formula	symmetry	system	method	Al–Ge interatomic distance (4 closest Ge neighbours) [Å]	Al–Ge stretching force constant for the 4 nearest Ge neighbors [eV/Å²]
zinc-blende GeSi	F-43m	substitutional Al impurity at the Si site, ordered host, defect in charge state -1	HSE06	2.44	7.6